Within r²SCAN with half a core hole, an O atom (neighbours Zn at 1.90 Å (which has 4 O), In at 2.10 Å (5 O), In at 2.12 Å (6 O)) in indium zinc oxide (amorphous, 1 In per 3 Zn) (quenched, defect-free, sample ID 5, 1 eV broadening applied, energy calibrant: measured ZnO peak) (remark: such values missed their lab check; a learned potential made the glass) is found to have an oxygen K-edge photoabsorption onset (defined by σ reaching 0.25 Mb) of 531.26 eV, a normalized first moment of the O K-edge XAS spectrum over 528–548 eV of 538.64 eV, an O K-edge XAS peak position (1st of 3 peaks) of 534.2 eV, an O K-edge XAS peak position (peak 2 of 3) of 538.7 eV and an energy of the 3rd of 3 absorption maxima at the oxygen K edge of 544.9 eV. the reaction W(CH3)6(g) + 6 H2O2(g) → W(s) + 6 CO2(g) + 15 H2(g) was studied in CCSD(T) with measured sublimation enthalpies, where its ΔrH(298 K) equals -18.53 eV. Within optB88-vdW//rev-vdW-DF2, atomic N adsorbed on Al-terminated D023-ZrAl3(110) (remark: the same calculation in rev-vdW-DF2 missed its lab check) is found to have a formation energy w.r.t. NH3(g) + H2(g) of -0.74 eV. Within transition-state theory on r²SCAN+rVV10, the reaction Si-Si + HCl → Si-Cl + H-Si of one molecule with one Si-Si bond in amorphous SiOₓ with x = 1.5 (modelled as Si44O66) (at one 2.38 Å bond picked for a low transition state, with the attacked Si bonded to 3 O and 1 Si, and the leaving Si to 2 O and 2 Si at angles of 108°, 108° and 115° to the bond) (remark: not checked against measurements; the glass is a bond-switching model; other bonds change too; may be several orders of magnitude too high; the highest of 2 saddles; no tunnelling or back reaction) is found to have a lg k at 25 °C (rate constant k in s⁻¹, reactant molecule already beside the bond) of -6.4 and a base-10 logarithm of the per-bond reaction rate in s⁻¹ under equilibrium with the gas phase (p = 1 bar, T = 25 °C) of -7.0. Within RPBE//r²SCAN+rVV10, the reaction Mg (adatom) + Ga (top layer) → Mg (top layer) + Ga (adatom) (incorporation of an adatom) on clean GaP (110) (1.25 nm² surface cell) (remark: not checked against measurements) is found to have an incorporation energy (negative if favorable) of -0.36 eV. Within r2SCAN meta-GGA, a defect pair of C incorporated on the N sublattice and Ge incorporated on the Si sublattice in beta-silicon nitride in #176 (charge-state-specific ground-state geometry) (remark: not checked against measurements) is found to have a relaxation volume for q = -1, EF at the VBM of 7.7 Å³, a defect relaxation volume in charge state -1 at EF = E_CBM of 5.4 Å³, a strain derivative of the defect formation energy, dE_f/dε, for biaxial tension in the (001) plane, q = -1, EF at the VBM of -165 meV/%, a strain sensitivity of the defect formation energy under [100] uniaxial tensile stress, signed minimum over orientations (q = -1, Fermi level at VBM) of -81 meV/% and a max ∂E_form/∂ε for [100] uniaxial stress, tension positive, maximum taken over orientations, charge state q = -1, εF = VBM of 18 meV/%. Pb at the Σ5 (210)[001] symmetric tilt grain boundary in bcc Mo (one solute atom per 0.89 nm²) was studied in RPBE (remark: only its sign in r2SCAN was checked against measurements), where its Rice-Wang strengthening energy per solute atom (positive = strengthening, negative = embrittling), solute in its most stable site on either fracture surface equals -2.72 eV. Within LDA + Kubo-Greenwood on PBEsol geometries, non-crystalline Ir35Ti65 (rapidly cooled from the melt, vibrations excluded) (remark: the same calculation in r2SCAN missed its lab check on glasses; a learned potential made the glass) is found to have a zero-temperature resistivity of 156 μΩ·cm. Within RPBE//rev-vdW-DF2, the reaction SiH3N(CH3)2* → N(CH3)2* + SiH3* on Si-terminated IrSi(011) (axes b < a < c) precovered with 3.8 N(CH3)2 per nm² (1.57 nm² cell) (remark: the layer rearranges into a higher form than its reference, and a lower one may exist; only an estimate, as no saddle converged; the clean surface's value is doubtful) is found to have a transition-state energy relative to that on the clean surface, both referenced to the gas phase of 2.04 eV. Within r²SCAN ΔSCF on r²SCAN+rVV10 geometries, a Co atom (bonded to 5 C; one of 2 alike) of intact adsorbed dicobalt hexacarbonyl tert-butylacetylene on TaN(100) (cubic, clean, distorted) (adsorbate coverage of 0.65 per nm²) (remark: not checked against measurements; the thin slab distorts; the surface is metastable, as it has a lower form; a lower magnetic state wasn't used; partly dissociated, with a bond stretched by over 18%; the slab is probably too thin, so it may be 0.4 eV off; less sure for a transition metal in a compound) is found to have a core-level Co 2p3/2 binding-energy shift (relative to Co bonded to 5 C and Co in gaseous CCTBA, after adding the adsorbate-free surface's work function) of -3.61 eV, an initial-state part of the Co 2p3/2 shift (relative to Co bonded to 5 C and Co in gaseous CCTBA, after adding the adsorbate-free surface's work function) of -1.45 eV and a final-state (screening) part of the Co 2p3/2 shift (relative to Co bonded to 5 C and Co in gaseous CCTBA, after adding the adsorbate-free surface's work function) of -2.16 eV. the fourth transition state in the aqueous cleavage of the Ge-Ge bond of Ge(OH)2F-GeH3 (a cluster model of germanium) by OH⁻ (3 further explicit waters, etchant at 1 mol/L, associative path; at this point: H transfer) was studied in ωB97M-V/SMD//B3LYP-D4, where its IAO partial charge of the central Ge equals 1.76 e and its IAO-derived partial atomic charge on the Ge being displaced equals -0.15 e. Pd incorporated on the Ga sublattice in zinc-blende gallium(III) arsenide in #216 (net magnetization 2 μB (q = +1), 3 μB (q = 0)) was studied in DD-r²SCAN (remark: the spin is unsure; such barriers missed their lab check, and real ones can be far lower), where its Marcus barrier for hole capture in charge state 0 equals 0.02 eV. Within transition-state theory on RPBE//r²SCAN+rVV10, the etch step (*Ge)2(*GeH)Ge(OH) + H2O(g) + H2O(g) → (*Ge)2Ge(OH)2 + *GeH2 + H2O(g) (H2O breaking the Ge-Ge dimer bond, with a second H2O as the proton's relay) on H-terminated Ge(100)-(2×1) (one H per dimer atom) (1.28 nm² surface cell) (remark: r2SCAN+rVV10 missed its lab check on barriers) is found to have a log10 of the forward rate constant (s⁻¹) at 25 °C, starting from the adsorbed reactant of -9.9. Within r2SCAN meta-GGA, interstitial H (charge -1) in amorphous InGaZnO4 (remark: not checked against measurements; a learned potential made the glass; with the core hole its sign may differ; some sites aren't minima in HSE06; some sites include a lasting rearrangement of the glass; most sites probably have a lower form) is found to have a site-to-site 1σ variation in the initial-state O 1s CLS for 66 sites, each an average over O within 4 Å of the defect, relative to the same atoms without the defect of 0.09 eV. The reaction N2H4 → NHNH2* + H* (dissociative adsorption) on adsorbate-free Ni(111) (0.83 nm² surface cell) was studied in transition-state theory on r²SCAN+rVV10 (remark: this method missed its lab check on barriers), where its base-10 logarithm of the rate constant (s⁻¹) at 100 °C, with the adsorbed state as the initial state equals 2.4, its base-10 logarithm of the rate constant (s⁻¹) at 200 °C, with the adsorbed state as the initial state equals 4.6, its base-10 logarithm of the rate constant (s⁻¹) at 300 °C, with the adsorbed state as the initial state equals 6.1 and its base-10 logarithm of the rate constant (s⁻¹) at 400 °C, with the adsorbed state as the initial state equals 7.1. the gas-phase protolysis Sc(Me-amd)Cp2 + CH3OH → Sc(CH3O)Cp2 + HMe-amd (HMe-amd: N,N'-dimethylacetamidine, Me-amd: N,N'-dimethylacetamidinate) was studied in transition-state theory with Eckart tunneling on PBE0-D3(BJ)//ωB97X-D3(BJ) (remark: the same calculation in ωB97M-V missed its lab check on rates; overstated, as the saddle lies below the reactants), where its decadic logarithm of the reaction rate constant in cm³ per molecule per second at 100 °C in the high-pressure limit equals -15.2, its decadic logarithm of the reaction rate constant in cm³ per molecule per second at 200 °C in the high-pressure limit equals -15.3, its decadic logarithm of the reaction rate constant in cm³ per molecule per second at 300 °C in the high-pressure limit equals -15.4 and its decadic logarithm of the reaction rate constant in cm³ per molecule per second at 400 °C in the high-pressure limit equals -15.4. A surface Hf atom (bonded to 4 O and 2 F, and to O of the adsorbate; 1.0 Å below the adsorbate-free surface's top heavy atom) beside intact adsorbed HCOOH on fluorinated monoclinic HfO2(001), with 7.6 bridging F per nm² (coverage 0.95 per nm²) was studied in HSE06 ΔSCF on r²SCAN+rVV10 geometries (remark: its lab check passed, but had no case like this; one of several forms of this termination; the surface is metastable, as it has a lower form; its calibration, in a metal, may not carry over; less sure for a transition metal in a compound), where its Hf 4f7/2 binding energy (referenced to the vacuum level of the adsorbate-free surface, calibrated to one measured line) equals 22.95 eV. Within LAK ΔSCF on r²SCAN geometries, an In atom (neighbours O at 2.06, 2.10, 2.12, 2.15 and 2.33 Å; nearest metal Ga at 2.94 Å) in indium gallium oxide (amorphous, 1 In per 5 Ga) (quenched structure 7, no defects) (remark: not checked against measurements; a learned potential made the glass) is found to have a core-electron binding energy shift ΔCEBE of In 3d from the In mean in the defect-free film of 0.11 eV. gaseous InF3(C2H4) (name: (ethylene)trifluoroindium) was studied in G0W0@ωB97X-D3(BJ)//ωB97X-D3(BJ) (remark: not checked against measurements), where its BE of occupied level 2 (levels counted from the highest, degeneracies grouped) equals 13.4 eV, its BE of occupied level 3 (levels counted from the highest, degeneracies grouped) equals 13.7 eV, its BE of occupied level 4 (levels counted from the highest, degeneracies grouped) equals 14.3 eV, its BE of occupied level 5 (levels counted from the highest, degeneracies grouped) equals 14.5 eV, its BE of occupied level 6 (levels counted from the highest, degeneracies grouped) equals 15.0 eV and its BE of occupied level 7 (levels counted from the highest, degeneracies grouped) equals 16.1 eV. An O atom (bonded to 3 Ga at 1.81 to 1.94 Å) in amorphous Ga-Zn oxide (Ga:Zn = 5:1) (defect-free, quenched sample 5) was studied in r²SCAN with semicore states (remark: such values missed their lab check; a learned potential made the glass), where its ¹⁷O quadrupole coupling constant (C_Q) equals 5.03 MHz. Intact adsorbed BuOH on hydroxylated anatase TiO2 (001) facet with 4.7 singly coordinated OH groups per nm² (adsorbate coverage of 0.78 per nm²) was studied in r²SCAN on r²SCAN+rVV10 geometries (remark: the real surface's full reconstruction is left out), where its vacuum level with the adsorbate relative to that of the adsorbate-free surface equals -0.63 eV. Within DD-RSH-CAM, Pb incorporated on the Ga sublattice in cubic gallium(III) phosphide (remark: this method missed its lab check) is found to have a maximum stable charge state of 1 e and a q_min (lowest stable charge state) of -1 e. Within LAK on r²SCAN geometries, Zn-doped SiGe (F-43m, 6.25% of Si sites substituted, 1.5×10²¹ cm⁻³) (ordered alloy, neutral dopants in a periodic supercell, undoped r2SCAN lattice parameters, without SOC) (remark: not checked against measurements) is found to have a calculated energy gap of the pure host crystal of 1.112 eV. Si2H6(a) → SiH3SiH2(a) + H(a) on the Ru(0001) surface with a preadsorbed chlorine density of 5.9 atoms/nm² (surface cell area 1.02 nm²) was studied in optB88-vdW//rev-vdW-DF2 (remark: the same calculation in rev-vdW-DF2 missed its lab check on clean surfaces' barriers; an adsorbate has partly split), where its Ea of the reverse step, with the products adsorbed apart as the reference equals 0.47 eV. Within PBEsol on r²SCAN geometries, substitutional Au on the W site in amorphous W64B20N16 (averaged over sites) (remark: not checked against measurements; a learned potential made the glass) is found to have a substitutional formation energy referenced to bulk Au and bulk W of 1.68 eV. solid C4HF10Sb (SMILES FC(F)(F)[C](F)(F)[SbH][C](F)(F)C(F)(F)F) (P21/c molecular crystal, primitive cell of 4 formula units, disorder represented by an ordered model) was studied in rev-vdW-DF2 (remark: this method missed its lab check on differences between like compounds; this functional's sublimation energies depend on the pseudopotentials), where its magnitude of the static lattice energy (vibrations neglected) equals 62.8 kJ mol⁻¹, its enthalpy change on sublimation at 298 K equals 58.1 kJ mol⁻¹, its E_coh (relative to isolated molecules at the in-crystal geometry) equals 64.0 kJ mol⁻¹ and its negative of the intramolecular strain energy in the crystal equals -1.2 kJ mol⁻¹. Within ωB97M-V/SMD//B3LYP-D4 with no outer waters, the neutral complex [Hf(C6H10NO4)(OH)(H2O)2] in water (distorted capped trigonal prismatic, singlet, ligand bound by 2 alcohol O, 1 amine N and 1 carboxyl O; ligand, in any protonation state: bicinate) is found to have a lowest Wiberg bond order from Hf to the ligand's alcohol O of 0.68, a highest Wiberg bond order from Hf to the ligand's alcohol O of 0.80, a Hf–ligand Wiberg bond order (carboxyl O donor) of 0.49, a WBI of the Hf–N bond to the ligand's amino group of 0.29, a Hf–hydroxido Wiberg BO of 0.73 and a smallest Hf–O(water) Wiberg bond index (WBI) of 0.28. the transition state for the gas-phase protolysis reaction Mo(CH2CHCH2)4 + HCl → Mo(CH2CHCH2)3Cl + CH3CHCH2 (step 2 of 2 along the singlet reaction coordinate) was studied in ωB97X-D3(BJ), where its H–C distance (bond formed in the reaction) equals 1.10 angstrom and its H-C MBO (bond formed on reaction) equals 0.92. A Cl atom (bonded to In; one of 3 alike) of intact adsorbed InCl3 on α-quartz SiO2(0001) with a geminal silanol density of 9.7 nm⁻² (adsorbate coverage of 0.70 per nm²) was studied in PBEsol ΔSCF on r²SCAN+rVV10 geometries (remark: its lab check passed, but had no case like this), where its Cl 2p3/2 binding energy (referenced to the vacuum level of the adsorbate-free surface, calibrated to one measured line) equals 204.54 eV. Within HSE06 hybrid DFT, a defect pair of C incorporated on the O sublattice and Ti incorporated on the Hf sublattice in ordered Hf0.5Zr0.5O2 in #7 (polar orthorhombic phase, Hf and Zr in alternate (001) planes, charge +1, spin 1/2, on the O site with 2 Hf and 1 Zr at a mean 2.11 Å, about C1 symmetry, nucleus: Hf with 6 O at 2.10 to 2.29 Å and 1 C at 2.29 Å, 2.29 Å from the atom with the most spin) (remark: hardly checked against measurements for such a metal; this charge is never the stable one; the isotropic part lacks core polarization) is found to have a smallest-magnitude principal value of the ¹⁷⁷Hf hyperfine tensor of 48.8 MHz, a principal component of A(¹⁷⁷Hf) with the second-largest magnitude of 50.4 MHz and a largest-magnitude principal value of the ¹⁷⁷Hf hyperfine tensor of 74.5 MHz. HCHO(ad) → CH2(ad) + O(ad) on EtCp/Ir(111) (EtCp precoverage 1.9 × 10¹⁴ cm⁻²) (surface cell area 1.61 nm²) was studied in r²SCAN+rVV10//rev-vdW-DF2 (remark: the same calculation in rev-vdW-DF2 missed its lab check on clean surfaces' barriers; any barrier to entering the layer is left out), where its apparent activation energy relative to the gas-phase reactant equals -0.25 eV. The 18 In atoms in amorphous In-Ga-Zn oxide (In:Ga:Zn = 1:2:1) (defect-free, quenched sample 8) was studied in r2SCAN meta-GGA (remark: not checked against measurements; a learned potential made the glass), where its average initial-state In 1s binding energy shift of the 7 atoms coordinated by 5 O, relative to the average over all In atoms equals 0.14 eV and its average initial-state In 1s binding energy shift of the 11 atoms coordinated by 6 O, relative to the average over all In atoms equals -0.09 eV.